{"compound": "H-covered Si(100) at 8.5 H atoms/nm², starting from the clean p(2×2) buckled-dimer surface", "system": "in-plane supercell area: 1.18 nm2", "method": "RPBE//r2SCAN+rVV10", "remark": "a rebuilt layer, which a real surface needn't reach; r2SCAN+rVV10 missed its lab check on level shifts", "shift of the vacuum level from the unmodified surface (against the potential deep in the slab) [eV]": -0.32}
{"compound": "OH-covered m-HfO2(001) with 7.6 nm⁻² bridge-bonded OH, after one-for-one F-for-OH exchange of 3.8 OH nm⁻²", "system": "in-plane supercell area: 1.05 nm2", "method": "RPBE//r2SCAN+rVV10", "shift of the vacuum level from the unmodified surface (against the potential deep in the slab) [eV]": 0.75}
{"compound": "α-cristobalite SiO2(101) with 4.9 single silanols per nm², after adsorbing 3.7 HCl per nm²", "system": "1.63 nm² cell", "method": "r2SCAN+rVV10", "shift of the vacuum level from the unmodified surface (against the potential deep in the slab) [eV]": 1.03}
{"compound": "OH-covered am-Al2O3 in a rearranged geometry, with 5.4 × 10¹⁴ OH/cm² replaced by Br", "system": "in-plane supercell area: 1.11 nm2", "method": "r2SCAN+rVV10", "remark": "a rebuilt layer, which a real surface needn't reach; one patch of a glass that a learned potential made", "shift of the vacuum level from the unmodified surface (against the potential deep in the slab) [eV]": 2.76}
{"compound": "F-adsorbed AlN(10-10) (θ = 2.2 F/nm², initially adsorbate-free surface)", "system": "in-plane supercell area: 0.93 nm2", "method": "rev-vdW-DF2//r2SCAN+rVV10", "shift of the vacuum level from the unmodified surface (against the potential deep in the slab) [eV]": 1.18}
{"compound": "β-Si3N4(0001) with 6.0 NH2 and 6.0 NH per nm², after adsorbing 4.0 HCl per nm²", "system": "1.50 nm² cell", "method": "HSE06//r2SCAN+rVV10", "shift of the vacuum level from the unmodified surface (against the potential deep in the slab) [eV]": 2.00}
{"compound": "hydroxyl-covered β-Ga2O3(010) (5.8 bridging and 5.8 terminal OH/nm²) after OH-to-Br ligand exchange at 0.7 sites/nm²", "system": "in-plane supercell area: 1.37 nm2", "method": "rev-vdW-DF2//r2SCAN+rVV10", "shift of the vacuum level from the unmodified surface (against the potential deep in the slab) [eV]": 0.31}
{"compound": "HF-adsorbed fluorinated rutile TiO2(110) (rearranged, terminal + bridging F, 3.5 HF/nm²)", "system": "in-plane supercell area: 1.15 nm2", "method": "r2SCAN+rVV10", "remark": "a rebuilt layer, which a real surface needn't reach; sensitive to the slab's thickness", "shift of the vacuum level from the unmodified surface (against the potential deep in the slab) [eV]": -0.48}
{"compound": "(111)-oriented bixbyite-phase In2O3 with HCl adsorbed on its previously bare surface at an areal density of 1.7 nm⁻²", "system": "in-plane supercell area: 1.78 nm2", "method": "HSE06//r2SCAN+rVV10", "shift of the vacuum level from the unmodified surface (against the potential deep in the slab) [eV]": -0.01}
{"compound": "initially bare Si0.5Ge0.5(100), with buckled dimers (p(2×2)), after adsorbing 6.5 F per nm²", "system": "in-plane supercell area: 1.23 nm2", "method": "r2SCAN+rVV10", "remark": "a rebuilt layer, which a real surface needn't reach; one random arrangement of the alloy; this method missed its lab check on level shifts", "shift of the vacuum level from the unmodified surface (against the potential deep in the slab) [eV]": 0.84}
{"compound": "HF-exposed hydroxylated m-ZrO2(-111) (starting surface 4.5 bridging OH/nm², HF uptake 4.5 per nm²)", "system": "in-plane supercell area: 1.33 nm2", "method": "r2SCAN+rVV10", "remark": "a rebuilt layer, which a real surface needn't reach", "shift of the vacuum level from the unmodified surface (against the potential deep in the slab) [eV]": 0.65}